{"formula": "the gas-phase dissociative electron attachment e⁻ + C2F3Cl → CFCl + CF2⁻", "case": "parent molecule: chlorotrifluoroethylene", "xc": "r2SCAN-D4//ωB97X-D3(BJ)", "remark": "not checked against measurements", "thermochemical threshold Eth(0 K) [eV]": 3.30}
{"formula": "gas-phase reaction e + Ag(PF3) → Ag⁺ + PF3 + 2e", "xc": "B2GP-PLYP-D3(BJ)//ωB97X-D3(BJ)", "remark": "not checked against measurements", "thermochemical threshold Eth(0 K) [eV]": 7.65}